DFT results

Si(100)-(2×1), with one H on each dimer atom, etch step (*Si)SiBr3 → *SiBr + SiBr2(g) (SiBr2 leaving; once the site has reacted with 2 HBr), 1.18 nm² cell by transition-state theory on r²SCAN+rVV10 (remark: this method missed its lab check on barriers; the products lie above the transition state; the saddle may be that of another motion) -> log (base 10) of the elementary rate constant for barrier crossing, in 1/s, at a temperature of 25 °C -11.8, log (base 10) of the elementary rate constant for barrier crossing, in 1/s, at a temperature of 250 °C -1.1, log (base 10) of the elementary rate constant for barrier crossing, in 1/s, at a temperature of 600 °C 4.6
a-SiO₂ surface at a coverage of 4.1 Si-CH₃ nm⁻², etch step (*O)3Si(CH3) + HF(g) + H2O(g) → (*O)3SiF + CH4(g) + H2O(g) (HF replacing CH3, with H2O as the proton's relay), Si site with initial Si-O bond lengths of 1.61, 1.64 and 1.66 Å and Si-C of 1.84 Å, cleavage of the 1.84 Å bond, 1.45 nm² surface cell by transition-state theory on rev-vdW-DF2//r²SCAN+rVV10 (remark: r2SCAN+rVV10 missed its lab check on barriers; a lower path may exist; may include the release of crowding strain; one patch of a glass that a learned potential made; one site of one small amorphous model) -> log₁₀ of the surface reaction rate constant k (s⁻¹) from the adsorbed state at 25 °C -27.6, log₁₀ of the surface reaction rate constant k (s⁻¹) from the adsorbed state at 250 °C -10.8, log₁₀ of the surface reaction rate constant k (s⁻¹) from the adsorbed state at 600 °C -1.9
otherwise clean Si(001)-(2×1) with all first-layer atoms being Ge, reaction GeH2* → Ge* + H2(g) (elimination from an adsorbed fragment; the group's H leaves with one of its own H atoms) bridging neighbouring atoms of two dimers in one row (Ge and Ge), 2.36 nm² simulation cell by transition-state theory on r²SCAN+rVV10 (remark: not checked against measurements; other bonds change too; the surface rearranged as it relaxed) -> log10 of k in 1/s for the activated step at a temperature of 400 °C 4.9, log10 of k in 1/s for the activated step at a temperature of 600 °C 6.9, log10 of k in 1/s for the activated step at a temperature of 800 °C 8.1, log10 of k in 1/s for the activated step at a temperature of 1000 °C 9.0